Calculated properties

* rock-salt calcium sulfide, (100) surface plane: the study of adsorption in HSE06+D4 (starting from r2SCAN's structures) adsorption energy of H by HSE06+D4 1.97 eV